Computed values

r2SCAN+rVV10 predicts that PtSe2Br6 in P-1 has an electron effective mass m* of 0.53 mₑ.
r2SCAN meta-GGA predicts that MnCa$_5$P$_4$ in Cm has an electron effective mass m* of 0.61 mₑ.